DFT results

Calculations on a Mn atom occupying a Ni lattice site (site 2 of 3) in tetragonal Al2 Hf2 Ni3 Pd1 in P-4m2 (1/12 substitution) with PBEsol yield an electronic DOS in a window of about ±0.4 eV centered on the Fermi energy of 0.646 states/eV per atom.

Calculations on Ba2MgZn3Si4 in P-4m2 with WC yield an electronic DOS in a window of about ±0.4 eV centered on the Fermi energy of 0.251 states/eV per atom.

Calculations on a Cu atom occupying a Ni lattice site in tetragonal In2 Ni1 Te4 in I-4 (1/5 substitution) with PBEsol yield an electronic DOS in a window of about ±0.4 eV centered on the Fermi energy of 0.626 states/eV per atom.

Calculations on the (110) face of orthorhombic As4 Cu1 Pd1 Sr2 in Amm2 (slab thickness = 7.9 Å) with r2SCAN yield a work function of 3.8 eV.

With r2SCAN+SOC, we obtain for a neutral Ag-site vacancy (next to 8 Ag and 4 Cu) in tetragonal Ag4 Cu1 in I4/mmm (simulation box of 25 atoms) an electronic DOS in a window of about ±0.4 eV centered on the Fermi energy of 0.263 states/eV per atom.

With OFR2, we obtain for a P atom occupying a C lattice site in monoclinic C1 Hf2 N2 Nb2 in C2 (1/5 substitution) an electronic DOS in a window of about ±0.4 eV centered on the Fermi energy of 0.426 states/eV per atom.

With TM, we obtain for an As atom occupying a Si lattice site (site 2 of 2) in tetragonal Si4 Ti5 in P41212 (1/16 substitution) an electronic DOS in a window of about ±0.4 eV centered on the Fermi energy of 0.600 states/eV per atom.

With HSE06, we obtain for Ga substituting for In (site 2 of 2) in Sc12ZrIn3 in P4/mmm (1 in 6) an electronic DOS in a window of about ±0.4 eV centered on the Fermi energy of 1.040 states/eV per atom.

Calculations on triclinic Hf3 O2 Zr3 in P1 with MACE-MPA-0 (machine-learned potential) yield a v_t (polycrystal) of 2.418 km/s and a Debye temperature (elastic) of 309.6 K.

With r2SCAN, we obtain for a neutral P-site vacancy (site 1 of 4) in triclinic Al7 As4 Ga1 P4 in P1 (simulation box of 32 atoms) (remark: doubtful: the moment doesn't fit the electron count, so bands are partly filled on this k-mesh) a net spin magnetic moment per cell of 0.500 μ_B and a maximum local spin moment of 0.049 μ_B.

With PBEsol, we obtain for tetragonal Ca2 Ga7 Ge1 in P-4m2 a length of lattice vector a of 4.377 Å and a unit-cell edge length c of 10.40 Å.

Calculations on Hf substituting for Zr in Zr2Ti2VN5 in R-3m (1 in 8) with r2SCAN (remark: doubtful: the cells may differ in a second way, such as a distortion that only some of them made, so their differences needn't come from the stated change) yield a relative variation of the volume per atom of -0.050 %.

With optPBE-vdW, we obtain for a (110) film of La3Zn2Al (about 13 Å thick, with In for the outermost Al) a calculated band gap E_g of 0.0 eV.

Calculations on a neutral N-site vacancy (next to 3 Al and 1 In) in trigonal Al3 In2 N8 Sc3 in P3m1 (48-atom host supercell, chemical potentials taken from the elemental phases) with HSE06 (remark: doubtful: it includes the strain energy of another functional's geometry) yield a formation energy E_f of 4.2 eV.

Calculations on the (100) surface of Ag2InGaSe2Te2 in C2 (15.6 Å film) with HSE06 yield an E_vac − E_VBM of 5.8 eV.

Calculations on the (010) face of monoclinic La4 N2 O3 in C2/m (slab thickness = 5.5 Å) with LDA (remark: doubtful: it includes the strain energy of another functional's geometry) yield a surface energy per unit area of 1.4 J/m^2.

Calculations on tetragonal Al4 Ir5 Zn1 in P4/mmm with r2SCAN yield an average volume per atom of 13 Å3/atom.

With HSEsol, we obtain for the (10-10) face of trigonal Cd1 Co2 F6 in P-31m (slab thickness = 9.0 Å) an E_vac − E_VBM of 7.2 eV.

With HSE06, we obtain for the (110) surface of CeSiO4 in I41/amd (4.9 Å film) a surface energy per unit area of 1.0 J/m^2.

With HSE06, we obtain for a Mn atom occupying a Ti lattice site in hexagonal As2 Ti1 Zr1 in P63mc (1/8 substitution) an electronic DOS in a window of about ±0.4 eV centered on the Fermi energy of 0.346 states/eV per atom, a spin polarization around the Fermi energy of 3.42 %, a net spin magnetic moment per cell of 4.537 μ_B and a maximum local spin moment of 4.291 μ_B.

Calculations on a Hf atom occupying a Sc lattice site in cubic Cu4 Rh1 Sc1 in F-43m (1/4 substitution) with r2SCAN+SOC yield an electronic DOS in a window of about ±0.4 eV centered on the Fermi energy of 0.611 states/eV per atom.

Calculations on the (11-20) face of rhombohedral Br1 Cs1 O3 in R3m (slab thickness = 9.7 Å) with HSE06 yield an E_vac − E_VBM of 7.4 eV.

With r2SCAN, we obtain for a Pb atom occupying an Y lattice site in 3R delafossite YCuO2 (1/7 substitution) a length of lattice vector a of 3.554 Å, a unit-cell edge length c of 17.16 Å, an average distance from the dopant site to its 6 nearest neighbors of 2.449 Å and a relative variation of the volume per atom of 1.975 %.

Calculations on the (10-10) face of trigonal Mo4 Nb3 W2 in P-3m1 (slab thickness = 15.5 Å) with PBEsol yield a work function of 4.0 eV.